MgBi2O4 (C2/m) | hybrid DFT (HSE06) | volume 15 Å3/atom
(100) tetragonal CaFeSn3 surface (I4mm), thickness t = 7.1 Å | PBEsol+DMFT | max. d-shell μ_inst 2.334 μB | quasiparticle mass enhancement factor m*/mb 2.865
triclinic Mo2ZnO4 (P-1), neutral Zn vacancy, supercell of 42 atoms | DFT (r2SCAN) | density of states within about 0.4 eV of the Fermi energy 0.300 states/eV per atom
monoclinic Ag5BiTe6 (C2/m), neutral Ag antisite on the Te site (site 2 of 2), supercell of 36 atoms | DFT (r2SCAN) | density of states within about 0.4 eV of the Fermi energy 0.468 states/eV per atom
hexagonal MnPtGe (P-6m2), Ni on the Pt site, 1/12 substitution | DFT (r2SCAN) | a-axis lattice constant 4.248 Å | lattice parameter c 2.939 Å | ⟨d⟩ from the doped site to its 3 NNs 2.340 Å | relative variation of the volume per atom -0.977 %
Zr2Sn (I4/mcm), (101) surface, 4.4 Å film | v2-sregTM | theoretical bandgap 0.0 eV
HfNb2C3 (P-3m1), Mo substituting for Nb, 1 in 8 | hybrid DFT (HSE06) | density of states within about 0.4 eV of the Fermi energy 0.214 states/eV per atom
triclinic Fe9O10 (P-1), neutral O vacancy (site 4 of 5), 38-atom supercell, Fe-rich conditions | DFT (r2SCAN) (remark: not the ground state) | E_form 0.7 eV
monoclinic Li3AlGa2S6 (Cm) | DFT-LDA | ΔHf -1.1 eV atom⁻¹
tetragonal IrCo2Pt (P4/nmm) | DFT (PBEsol) (remark: without LO-TO splitting) | highest-frequency Γ mode without LO–TO splitting 236 cm⁻¹
monoclinic RhAgTe4 (P2/m) | PBEsol+DMFT | maximum long-time d-shell magnetic moment in the paramagnetic phase 0.037 μB | max. d-shell μ_inst 1.149 μB | quasiparticle mass enhancement factor m*/mb 1.018
(100) tetragonal CaAl4 surface (I4/mmm), thickness t = 4.3 Å | hybrid DFT (HSE06) | work function Φ 3.9 eV
orthorhombic HfRuSi (Pnma) | PET-OMAD-S (machine-learned potential) | volume 15 Å3/atom
(11-20) rhombohedral Cd4HgS2Se3 surface (R3m), thickness t = 6.4 Å | hybrid DFT (HSE06) | ionization energy 6.2 eV
(11-20) rhombohedral In2Ga2STe3 surface (R3m), thickness t = 6.2 Å | AM05 | electron affinity χ 4.1 eV
(11-20) rhombohedral SrPd2Al surface (R-3m), thickness t = 8.7 Å | DFT (r2SCAN) | surface energy σ 1.1 J m⁻²
monoclinic Ba7CaPb16 (Pm) | DFT (r2SCAN) | mean separation ⟨d⟩ between barium and its 9 closest neighbors 3.743 Å | mean separation ⟨d⟩ between calcium and its 9 closest neighbors 3.559 Å
rhombohedral Cs4RbCuSb2 (R-3m), neutral Cu antisite on the Sb site, supercell of 32 atoms | optB88-vdW (remark: doubtful: the moment doesn't fit the electron count, so bands are partly filled on this k-mesh) | total magnetic moment per cell 1.701 μB | largest local spin magnetic moment μ_spin 0.062 μB
hexagonal La2Cu3Al (P63/mmc) | r²SCAN+SOC | theoretical bandgap 0.0 eV
monoclinic Cd5HgS3TeSe2 (Cm) | PET-OMAD-S (machine-learned potential) | ΔHf -0.5 eV atom⁻¹
In3GaSe3S, 2D slab | hybrid DFT (HSE06) | theoretical widest DOS gap near the Fermi level EF 2.332 eV | theoretical energy gap between occupied and unoccupied states 2.332 eV
orthorhombic UPd5Al2 (Fmmm), neutral interstitial N atom, supercell of 32 atoms | HISS | total magnetic moment per cell 7.914 μB | largest local spin magnetic moment μ_spin 1.889 μB
RhPdAs, (100) film, about 8 Å thick (on the ordered crystal's own axes), with Ir for the outermost Rh | DFT (PBEsol) | work function Φ 5.0 eV
HfS2, sheet | DFT (PBEsol) | electron affinity χ 5.2 eV